We ran WC on GaAlBN3 (space group #156) (at 4 GPa) and found that its calculated minimum direct energy gap is 3.300 eV.
When a two-dimensional crystal of titanium(III) oxychloride is calculated with PBE, the workfunction is 5.17 eV.